Ti2N [P-3m1], neutral Ti vacancy, 27-atom cell; PBEsol; DOS within ~0.4 eV of E$_{F}$: 0.805 states/eV per atom
monoclinic CaPdF$_{5}$ [C2/c], substitutional O impurity at the F site (O$_{F}$) (site 1 of 3), dopant: O, 5%; r2SCAN (remark: doubtful: the cells may be in different spin or electronic states, so their differences needn't come from the stated change); doped-site bond distance d$_{avg}$, averaged over the 3 nearest neighbours: 2.074 angstrom; relative change in mean atomic volume: -6.150 %
chalcopyrite MgSiAs$_{2}$, substitutional Fe impurity at the Si site (Fe$_{Si}$), substitution level 1/8; PBEsol (remark: doubtful: the cell isn't fully relaxed); total magnetization of the cell: 2 μ_B; largest atomic spin magnetic moment: 1.852 μ_B
cubic K$_{2}$NaCrH$_{6}$(110) [Fm$\bar{3}$m], 5.7 Å thick layer; PBEsol; surface energy per unit area: 0.45 J/m²
Sr$_{3}$Al$_{2}$Ge$_{2}$, (010) film, film thickness ~7 Å; r2SCAN; DOS within ~0.2 eV of E$_{F}$: 0.563 states/eV per atom
β-InSe [P63/mmc], Mo substituting for In, 1 in 16; PBEsol; total magnetization of the cell: 2.951 μ_B; largest atomic spin magnetic moment: 2.659 μ_B
hexagonal Mg$_{3}$BN$_{3}$ [P6$_{3}$/mmc], substitutional Mo impurity at the Mg site (Mo$_{Mg}$) (4-fold site), substitution level 1/24; PBEsol (remark: doubtful: differences from other cells or methods may come from unequal k-meshes, smearings or other settings); largest atomic spin magnetic moment: 0.749 μ_B
tetragonal FeSi$_{2}$(001) [P4/mmm], 10.2 Å thick layer; r2SCAN+rVV10; surface energy per unit area: 2.55 J/m²
cubic BP(110), 9.6 Å thick layer; r2SCAN; average distance from each atom to its closest neighbor: 1.927 angstrom; film thickness (nucleus to nucleus): 8.279 angstrom; minimum distance between any two atoms: 1.889 angstrom
orthorhombic NbMo$_{4}$(010) [Fmmm], 4.5 Å thick layer; r2SCAN+SOC; E$_{vac}$ − E$_{F}$: 4.48 eV
NiO2F [C2221], neutral O interstitial, 32-atom cell, from the pure elements; optPBE-vdW (remark: doubtful: it includes the strain energy of another functional's geometry); energy of formation: 2.60 eV
orthorhombic Mg$_{5}$Pt$_{6}$Al [Immm], neutral Mg vacancy (V$_{Mg}$) (site 1 of 3), vs. pure elements, 24 atoms/cell; PBEsol; energy of formation: 2.31 eV
trigonal BaMnP$_{2}$Se$_{8}$ [P$\bar{3}$], substitutional Si impurity at the P site (Si$_{P}$), substitution level 1/6; HSE06; total magnetization of the cell: 8 μ_B; largest atomic spin magnetic moment: 3.843 μ_B
Sr2CaPd4Sb3 [P-4m2], neutral Pd vacancy (site 2 of 3), 30-atom cell, from the pure elements; optB88-vdW (remark: doubtful: it includes the strain energy of another functional's geometry); energy of formation: 0.47 eV
cubic MgNbCo$_{2}$(110) [Fm$\bar{3}$m], 8.4 Å thick layer; r2SCAN; DOS within ~0.2 eV of E$_{F}$: 0.616 states/eV per atom; degree of spin polarisation around E$_{F}$: 4.38 %; largest atomic spin magnetic moment: 1.357 μ_B
orthorhombic Mg$_{4}$N$_{2}$HF [Imma]; r2SCAN (remark: doubtful); hole effective mass (harmonic mean over directions): 0.995 m0